Calculated properties

formula & space group & case & theory & remark & result \\
\hline
beryllium selenate (BeSeO4) & I-4, #82 & - & MACE-MPA-0 (machine-learned potential) & - & softest optical mode frequency at q = 0 (negative if unstable) 168.0 cm^-1 \\
Hf2TiSe4Te2 & P3m1, #156 & - & rVV10 & - & V/N 27 Å3/atom \\
Ga4AsPSb2 & I-4, #82 & under uniaxial strain of +1% in the [100] direction & r2SCAN-L & - & calculated electronic band gap 0.6 eV \\
B2 PdLi & - & - & AM05 & without LO-TO splitting & highest Γ-point phonon frequency 396 cm^-1 \\
CdPb3Sn2S6 & Pm, #6 & - & SevenNet-0 (machine-learned potential) & without LO-TO splitting & highest Γ-point phonon frequency 226 cm^-1 \\
niningerite (magnesium sulphide) & - & - & DFT-PBEsol & - & lattice thermal conductivity at 300 K, averaged over x, y and z 18.18 W m-1 K-1; mean phonon thermal conductivity κ_ph at 300 K, excluding phonon-isotope scattering 19.13 W m-1 K-1 \\
rubidium hydrogen sulfide (RbHS) & Cmcm, #63 & biaxially strained by +2% in the (001) plane & DFT-PBEsol & without LO-TO splitting & highest Γ-point phonon frequency 2543 cm^-1 \\
MoAuZn & P4mm, #99 & - & MS1 & - & DOS near E_F (about ±0.2 eV) 0.601 states/eV per atom \\
Al2BP2As & I-4m2, #119 & under uniaxial strain of -1% in the [100] direction & DFT-r2SCAN & - & strain energy per atom 0.955 meV atom⁻¹; σ (uniaxial, tension positive) -1.677 GPa \\
BaRu2Sn & R-3m, #166 & - & DFT-r2SCAN & - & mass per unit volume 7.108 g cm⁻³; mean nearest-neighbour (NN) spacing 2.768 Å; length of lattice vector a 4.608 Å; cell length c 17.46 Å; mean Ru-site bond distance (CN = 6) 2.673 Å \\
Ge4SSeTe2 & R-3m, #166 & P = 1.5 GPa & B3PW91 & - & calculated direct band gap 0.700 eV \\
copper (Cu) & - & +2% axial strain along [110] at fixed cross-section & DFT-r2SCAN & - & mean nearest-neighbour (NN) spacing 2.530 Å; minimum first-shell distance around Cu 2.530 Å; longest Cu bond length in the first coordination shell 2.580 Å \\